Calculated properties

[r2SCAN+rVV10] a single Ru adatom at an A step (with a square microfacet) of Cu(111) (remark: the adatom is metastable, as it's lower once it enters or rearranges the surface): E_step − E_terrace (adatom at the lower step edge) = -0.979 eV